formula	symmetry	system	functional	calculated bandgap [eV]
Lu2BiSbO6	R3	-	r2SCAN meta-GGA	3.62
TlInH2S2	P-1	-	B3LYP	2.08
GaAlSe2	P-6m2	on the lattice of GaAlTe2	rVV10	0.00
PbZnSeTe	P3m1	-	PBEsol0+SOC	0.59